Simulation summary

[Ce(C3H2O4)2(OH)(H2O)2]²⁻(aq), distorted pentagonal bipyramidal, doublet, ligand bound by 4 carboxyl O; ligand, in any protonation state: malonate by ωB97M-V/SMD//B3LYP-D4 with no outer waters -> lowest Wiberg bond order from Ce to the ligand's carboxyl O 0.36, highest Wiberg bond order from Ce to the ligand's carboxyl O 0.42, Wiberg bond order from Ce to hydroxide 0.86, lowest Wiberg bond order from Ce to water 0.23, highest Wiberg bond order from Ce to water 0.25